First-principles data

Within optB86b-vdW, a bilayer of GaSe-type Ga2SSe (S-Ga-Ga-Se from the bottom) on H-MoTe2 in AbA AbbA stacking (sites lettered from the bottom, anions in capitals, strained to a common lattice) (remark: not checked against measurements; sensitive to the choice of valence shells) is found to have an energy relative to AbA BccB stacking of 78.22 meV per unit cell and an interlayer spacing between the facing atomic planes of 3.937 Å.